polar orthorhombic (Pca21) HfO2 with Mg on 6.25% of the cation sites and Mo on 6.25% of the cation sites, stress-free, one quasi-random Hf28Mg2Mo2O64 cell, single domain, axis 1 the long one and 3 along the polarization as counted from fluorite; DFT (PBEsol) (remark: not checked against measurements); elastic stiffness constant C44: 82 GPa; elastic stiffness constant C55: 79 GPa; elastic stiffness constant C66: 116 GPa
polar orthorhombic (Pca21) Hf0.75Zr0.25O2 with Al on 6.25% of the cation sites and compensating vacancies on 1.56% of the O sites, stress-free, one quasi-random Hf23Zr7Al2O63 cell, single domain, axis 1 the long one and 3 along the polarization as counted from fluorite; HSE06 hybrid DFT (remark: not checked against measurements); elastic stiffness constant C44: 78 GPa; elastic stiffness constant C55: 58 GPa; elastic stiffness constant C66: 100 GPa
polar Pca2₁ ZrO2 with cation-site fractions of 6.25% Ba and 12.5% Ta, stress-free, one quasi-random Zr26Ta4Ba2O64 cell, single domain, axis 1 the long one and 3 along the polarization as counted from fluorite; r2SCAN meta-GGA (remark: not checked against measurements); elastic stiffness constant C44: 79 GPa; elastic stiffness constant C55: 66 GPa; elastic stiffness constant C66: 96 GPa
polar orthorhombic (Pca21) Hf0.5Zr0.5O2 with Al on 6.25% of the cation sites and H on 3.12% of the anion sites, stress-free, one quasi-random Hf15Zr15Al2O62H2 cell, single domain, axis 1 the long one and 3 along the polarization as counted from fluorite; DFT (PBEsol) (remark: not checked against measurements); elastic stiffness constant C44: 80 GPa; elastic stiffness constant C55: 72 GPa; elastic stiffness constant C66: 109 GPa
polar Pca2₁ ZrO2 with cation-site fractions of 6.25% Y and 3.12% W, stress-free, one quasi-random Zr29Y2WO64 cell, single domain, axis 1 the long one and 3 along the polarization as counted from fluorite; DFT (PBEsol) (remark: not checked against measurements); elastic stiffness constant C44: 79 GPa; elastic stiffness constant C55: 80 GPa; elastic stiffness constant C66: 115 GPa
polar Pca2₁ HfO2 with cation-site fractions of 9.38% La and 9.38% V, stress-free, one quasi-random Hf26La3V3O64 cell, single domain, axis 1 the long one and 3 along the polarization as counted from fluorite; DFT (PBEsol) (remark: not checked against measurements; the polar phase is strongly distorted); elastic stiffness constant C44: 62 GPa; elastic stiffness constant C55: 30 GPa; elastic stiffness constant C66: 65 GPa
Pr-substituted polar orthorhombic ZrO2 with Pr on 12.5% of cation sites and 3.12% of the O sites vacant to compensate it, stress-free, one quasi-random Zr28Pr4O62 cell, single domain, axis 1 the long one and 3 along the polarization as counted from fluorite; DFT (PBEsol) (remark: not checked against measurements; the polar phase is strongly distorted); elastic stiffness constant C44: 63 GPa; elastic stiffness constant C55: 56 GPa; elastic stiffness constant C66: 73 GPa
Mg-substituted polar orthorhombic Hf0.25Zr0.75O2 with Mg on 3.12% of cation sites and 1.56% of the O sites vacant to compensate it, stress-free, one quasi-random Zr24Hf7MgO63 cell, single domain, axis 1 the long one and 3 along the polarization as counted from fluorite; DFT-LDA (remark: not checked against measurements); elastic stiffness constant C44: 82 GPa; elastic stiffness constant C55: 85 GPa; elastic stiffness constant C66: 121 GPa
Gd,Si-codoped polar orthorhombic (Pca2_1) Hf0.5Zr0.5O2 with Gd on 12.5% and Si on 6.25% of the cation sites and compensating vacancies on 3.12% of the O sites, stress-free, one quasi-random Hf13Zr13Gd4Si2O62 cell, single domain, axis 1 the long one and 3 along the polarization as counted from fluorite; DFT (PBEsol) (remark: not checked against measurements; a more distorted form of the stress-free polar phase is lower); elastic stiffness constant C44: 60 GPa; elastic stiffness constant C55: 59 GPa; elastic stiffness constant C66: 89 GPa
polar Pca2₁ HfO2 with cation-site fractions of 3.12% Mg and 6.25% Nb, stress-free, one quasi-random Hf29Nb2MgO64 cell, single domain, axis 1 the long one and 3 along the polarization as counted from fluorite; DFT (PBEsol) (remark: not checked against measurements); elastic stiffness constant C44: 88 GPa; elastic stiffness constant C55: 88 GPa; elastic stiffness constant C66: 128 GPa
polar orthorhombic (Pca21) Hf0.5Zr0.5O2 with Tb on 6.25% of the cation sites and compensating vacancies on 1.56% of the O sites, stress-free, one quasi-random Hf15Zr15Tb2O63 cell, single domain, axis 1 the long one and 3 along the polarization as counted from fluorite; HSE06 hybrid DFT (remark: not checked against measurements); elastic stiffness constant C44: 88 GPa; elastic stiffness constant C55: 75 GPa; elastic stiffness constant C66: 113 GPa
polar Pca2₁ Hf0.5Zr0.5O2 with cation-site fractions of 6.25% Sr and 12.5% Ta, stress-free, one quasi-random Hf13Zr13Ta4Sr2O64 cell, single domain, axis 1 the long one and 3 along the polarization as counted from fluorite; HSE06 hybrid DFT (remark: not checked against measurements); elastic stiffness constant C44: 82 GPa; elastic stiffness constant C55: 63 GPa; elastic stiffness constant C66: 104 GPa
polar orthorhombic (Pca21) Hf0.5Zr0.5O2 with Ga on 3.12% of the cation sites, Sc on 3.12% of the cation sites and compensating vacancies on 1.56% of the O sites, stress-free, one quasi-random Hf15Zr15GaScO63 cell, single domain, axis 1 the long one and 3 along the polarization as counted from fluorite; r2SCAN meta-GGA (remark: not checked against measurements); elastic stiffness constant C44: 79 GPa; elastic stiffness constant C55: 74 GPa; elastic stiffness constant C66: 112 GPa
polar Pca2₁ Hf0.5Zr0.5O2 with cation-site fractions of 12.5% Sc and 6.25% W, stress-free, one quasi-random Hf13Zr13Sc4W2O64 cell, single domain, axis 1 the long one and 3 along the polarization as counted from fluorite; r2SCAN+rVV10 (remark: not checked against measurements); elastic stiffness constant C44: 87 GPa; elastic stiffness constant C55: 82 GPa; elastic stiffness constant C66: 120 GPa
La,Cl-codoped polar orthorhombic Hf0.5Zr0.5O2 (Pca2₁) with La on 6.25% of cation sites and Cl on 3.12% of anion sites, stress-free, one quasi-random Hf15Zr15La2O62Cl2 cell, single domain, axis 1 the long one and 3 along the polarization as counted from fluorite; DFT (PBEsol) (remark: not checked against measurements); elastic stiffness constant C44: 74 GPa; elastic stiffness constant C55: 81 GPa; elastic stiffness constant C66: 113 GPa
polar Pca2₁ Hf0.5Zr0.5O2 with cation-site fractions of 12.5% Y and 6.25% Mo, stress-free, one quasi-random Hf13Zr13Y4Mo2O64 cell, single domain, axis 1 the long one and 3 along the polarization as counted from fluorite; r2SCAN+rVV10 (remark: not checked against measurements); elastic stiffness constant C44: 81 GPa; elastic stiffness constant C55: 72 GPa; elastic stiffness constant C66: 110 GPa